First-principles data

The removal of one surface atom as SiF4(g) on initially bare Si(100), with buckled dimers (p(2×2)), after adsorbing 8.5 F per nm² (1.18 nm² cell) was studied in HSE06//r²SCAN+rVV10 (remark: not checked against measurements; a rebuilt layer, which a real surface needn't reach; an upper bound), where its lowest removal energy found among the sites, with any ligands supplied by the surface equals 3.14 eV. The removal of one surface atom as MoF2(g) on initially clean Mo(110) after adsorption of 28.6 F atoms per nm² (A = 0.84 nm² per surface cell) was studied in RPBE//r²SCAN+rVV10 (remark: not checked against measurements; a rebuilt layer, which a real surface needn't reach; an upper bound), where its lowest removal energy found among the sites, with any ligands supplied by the surface equals 2.90 eV. The removal of one surface atom as NH3(g) on clean AlN(10-10) surface after uptake of 19.4 H atoms/nm² (A = 0.93 nm² per surface cell) was studied in rev-vdW-DF2//r²SCAN+rVV10 (remark: not checked against measurements; a rebuilt layer, which a real surface needn't reach; an upper bound), where its lowest removal energy found among the sites, with any ligands supplied by the surface equals 0.82 eV. The removal of one surface atom as NH3(g) on Si₃N₄(10-10) (β phase, clean surface + 4.5 adsorbed HF per nm²) (A = 1.32 nm² per surface cell) was studied in rev-vdW-DF2//r²SCAN+rVV10 (remark: not checked against measurements; a rebuilt layer, which a real surface needn't reach; an upper bound), where its lowest removal energy found among the sites, with any ligands supplied by the surface equals 6.47 eV. Within r²SCAN+rVV10, the removal of one surface atom as HfF4(g) on hydroxylated monoclinic HfO₂(001) with 7.6×10¹⁴ bridging OH/cm², after adsorbing 7.6×10¹⁴ HF/cm² (A = 1.05 nm² per surface cell) (remark: not checked against measurements; a rebuilt layer, which a real surface needn't reach; an upper bound) is found to have a lowest removal energy found among the sites, with any ligands supplied by the surface of 6.20 eV. The removal of one surface atom as Rh(g) on initially clean Rh(100) after adsorption of 7.0 O atoms per nm² (A = 1.15 nm² per surface cell) was studied in rev-vdW-DF2//r²SCAN+rVV10 (remark: not checked against measurements; an upper bound; r2SCAN+rVV10's magnetism here may be an artefact), where its lowest removal energy found among the sites, with any ligands supplied by the surface equals 6.82 eV. The removal of one surface atom as Ru(g) on initially clean Ru(0001) after adsorption of 5.3 H atoms per nm² (A = 0.76 nm² per surface cell) was studied in r²SCAN+rVV10 (remark: not checked against measurements; an upper bound), where its lowest removal energy found among the sites, with any ligands supplied by the surface equals 8.14 eV. Within r²SCAN+rVV10, the removal of one surface atom as AlBr(g) on initially clean Al(111) after adsorption of 3.6 Br atoms per nm² (A = 0.83 nm² per surface cell) (remark: not checked against measurements; an upper bound) is found to have a lowest removal energy found among the sites, with any ligands supplied by the surface of 2.32 eV. The removal of one surface atom as H2O(g) on (010)-oriented β-Ga₂O₃ with a hydroxylated surface (5.8 bridging and 5.8 terminal OH per nm²), treated with HCl to an adsorbed density of 1.5 nm⁻² (A = 1.37 nm² per surface cell) was studied in rev-vdW-DF2//r²SCAN+rVV10 (remark: not checked against measurements; an upper bound), where its lowest removal energy found among the sites, with any ligands supplied by the surface equals 0.93 eV. The removal of one surface atom as W(g) on initially clean W(110) after adsorption of 14.2 O atoms per nm² (A = 0.85 nm² per surface cell) was studied in rev-vdW-DF2//r²SCAN+rVV10 (remark: not checked against measurements; an upper bound), where its lowest removal energy found among the sites, with any ligands supplied by the surface equals 11.33 eV. The removal of one surface atom as TiCl3(g) on TiN(111), with a full layer of O in the places of the next N, after adsorbing 6.5 Cl per nm² (A = 0.93 nm² per surface cell) was studied in r²SCAN+rVV10 (remark: not checked against measurements; a rebuilt layer, which a real surface needn't reach; an upper bound), where its lowest removal energy found among the sites, with any ligands supplied by the surface equals 2.59 eV. Within r²SCAN+rVV10, the removal of one surface atom as Cu(g) on initially bare Cu(110), after adsorbing 16.7 H per nm² (0.72 nm² cell) (remark: not checked against measurements; a rebuilt layer, which a real surface needn't reach; an upper bound) is found to have a lowest removal energy found among the sites, with any ligands supplied by the surface of 4.21 eV. The removal of one surface atom as GaF(g) on clean (110) surface of GaAs following HF adsorption to a coverage of 0.7 molecules/nm² (A = 1.35 nm² per surface cell) was studied in RPBE//r²SCAN+rVV10 (remark: not checked against measurements; an upper bound), where its lowest removal energy found among the sites, with any ligands supplied by the surface equals 1.44 eV. Within HSE06//r²SCAN+rVV10, the removal of one surface atom as H2O(g) on initially pristine wurtzite ZnO(10-10) with HCl adsorbed at 3.0 nm⁻² (A = 1.34 nm² per surface cell) (remark: not checked against measurements; an upper bound) is found to have a lowest removal energy found among the sites, with any ligands supplied by the surface of 2.03 eV. Within r²SCAN+rVV10, the removal of one surface atom as PtCl4(g) on initially clean Pt(111) after adsorption of 5.0 Cl atoms per nm² (A = 0.80 nm² per surface cell) (remark: not checked against measurements; an upper bound; r2SCAN+rVV10's magnetism here may be an artefact) is found to have a lowest removal energy found among the sites, with any ligands supplied by the surface of 6.79 eV. Within RPBE//r²SCAN+rVV10, the removal of one surface atom as Pd(g) on initially clean Pd(110) after adsorption of 4.7 Cl atoms per nm² (A = 0.86 nm² per surface cell) (remark: not checked against measurements; an upper bound; its electronic state is in doubt; r2SCAN+rVV10's magnetism here may be an artefact) is found to have a lowest removal energy found among the sites, with any ligands supplied by the surface of 3.36 eV.